DFT results

| Compound | Symmetry | System | Theory | Computed electronic band gap [eV] |
|---|---|---|---|---|
| orthorhombic InGa2P2As | Imm2 | -2.4% uniaxial strain along [100], other dimensions held | GGA-PBEsol | 0.68 |